DFT results

PBEsol predicts that the band of the bend of OH bonded to two Al (the 2nd highest in wavenumber of 6 such; one mode per cell) on a-Al2O3 (7.2 OH/nm²) (1.1 nm² cell) (remark: such values missed their lab check in r2SCAN+rVV10; one small patch, and a learned potential made the glass) has a harmonic frequency ω of 1091 1/cm.